Computed values

Task: estimate the r²SCAN result for Sr4As2N (I4/mmm).
Answer: ΔEf -1.11 eV/atom

Task: estimate the PBEsol result for Ga2Al2AsP3 (P3m1).
Answer: ΔEf -0.46 eV/atom

Q: What does LDA give for Ga2S3 (Cm)?
A: The ΔEf is -0.79 eV/atom.
As measured, Ga2S3 (Cc) has a formation enthalpy of -516.3 kJ/mol (298 K).

Task: estimate the PBEsol result for Cd4SnSSe4 (R3m).
Answer: ΔEf -0.49 eV/atom

Q: What does r²SCAN give for Al5P4Sb (R3m)?
A: The ΔEf is -0.59 eV/atom.

Q: What does r²SCAN give for InGaAlAs3 (P3m1)?
A: The ΔEf is -0.47 eV/atom.

Task: estimate the HSE06+D3(BJ) result for Pt2ZrTiS4Se4 (C2/m).
Answer: ΔEf -0.93 eV/atom

Task: estimate the HSE06 result for SnGeO4 (Pmmm).
Answer: ΔEf -1.60 eV/atom

Q: What does HSE06 give for ZrNbSi2 (P2_1/m)?
A: The ΔEf is -0.83 eV/atom.

Q: What does r²SCAN give for Ti2GeC (R3m)?
A: The ΔEf is -0.89 eV/atom.

Task: estimate the HSE06 result for TiB3 (C2/m).
Answer: ΔEf -0.58 eV/atom

Q: What does RPA@r2SCAN give for HfRh2Ni (P4/mmm)?
A: The ΔEf is -0.67 eV/atom.

Q: What does r2SCAN+rVV10 give for Sn4SSe2Te (P2/m)?
A: The ΔEf is -0.38 eV/atom.

Q: What does PET-OMat-S+D3(BJ) (machine-learned potential) give for Hf3ZrS8 (P-3m1)?
A: The ΔEf is -1.70 eV/atom.

Task: estimate the WC result for Sr4SnS5 (I4/mmm).
Answer: ΔEf -2.00 eV/atom

Q: What does PBEsol give for Y2AgSn (Amm2)?
A: The ΔEf is -0.58 eV/atom.

Task: estimate the PBEsol result for Ba2Fe2OS2F2 (I4/mmm).
Answer: ΔEf -2.05 eV/atom

Task: estimate the r²SCAN result for HfV2C2 (R-3m).
Answer: ΔEf -0.69 eV/atom

Q: What does PBEsol give for TiTaV2Ge2 (P4mm)?
A: The ΔEf is -0.54 eV/atom.

Task: estimate the r2SCAN+D3(BJ) result for CrCuSi2Te6 (R3).
Answer: ΔEf -0.14 eV/atom

Q: What does BEEF-vdW give for GaAl3N3As (P3m1)?
A: The ΔEf is -0.88 eV/atom.

Task: estimate the LDA result for MgScCo3Ni (R3m) (remark: doubtful: it includes the strain energy of another functional's geometry).
Answer: ΔEf -0.26 eV/atom

Q: What does r2SCAN+SOC give for Cs2ThPbSeS3 (Pm)?
A: The ΔEf is -1.59 eV/atom.

Q: What does r2SCAN-L give for Mg2AuAg (Fm-3m)?
A: The ΔEf is -0.38 eV/atom.

Q: What does r²SCAN give for CdVAlO4 (Imma)?
A: The ΔEf is -2.48 eV/atom.

Task: estimate the rVV10 result for Ge2PtS6 (C2/m).
Answer: ΔEf -0.40 eV/atom

Q: What does SCAN give for ZnSiO3 (zinc metasilicate) (Pm-3m)?
A: The ΔEf is -1.99 eV/atom.
In experiments on ZnSiO3 (phase not stated), the formation enthalpy is -1260 kJ/mol (298 K).

Q: What does PBEsol give for LaCoAl5 (P4/mmm)?
A: The ΔEf is -0.39 eV/atom.

Q: What does HSE06 give for Ag2ZnSnS4 (silver zinc tin sulfide) (I-4)?
A: The ΔEf is -0.51 eV/atom.

Task: estimate the PBEsol result for Cu2ScAlS4 (I-42m).
Answer: ΔEf -1.01 eV/atom

Task: estimate the PET-MAD-S 1.6 (machine-learned potential) result for Ca2CdZn2Te5 (I-4m2).
Answer: ΔEf -0.97 eV/atom

Task: estimate the PET-OMat-S+D3(BJ) (machine-learned potential) result for Sc4SeS3Cl4 (Fmm2).
Answer: ΔEf -2.16 eV/atom